Computed values

* Rh growth on Rh(111) by thermal ALD, half-cycle A: RhH(PF3)4, half-cycle B: H2, doses: 10 Pa for 2 s then 100 Pa for 10 s, with 5 s purges: a mean-field microkinetic model on rev-vdW-DF2 (worse than guessing on published processes) (remark: this model missed its lab check; no growth of Rh, with solid Rh2P favoured; that may be false, as this functional puts deposition too far uphill; the precursor alone deposits more if its residues can form a compound; a gap in growth may be false, as a full layer can jam in the model) net Rh growth per cycle (300 °C) 0.010 atoms/nm²
* thermal ALD of RhSi on Si-terminated MnP-type RhSi(011) (axes b < a < c) from RhCp(CO)2, then SiH4, then H2, doses: 10 Pa for 2 s then 100 Pa for 10 s then 100 Pa for 10 s, with 5 s purges: a mean-field microkinetic model on RPBE//rev-vdW-DF2 (worse than guessing on published processes) (remark: this model missed its lab check; the model has no sink for the precursor's carbon, so any that stays limits growth; self-limited growth, with solid SiC favoured) net Rh growth per cycle (400 °C) 0.19 atoms/nm², net Si growth per cycle (400 °C) 0.25 atoms/nm²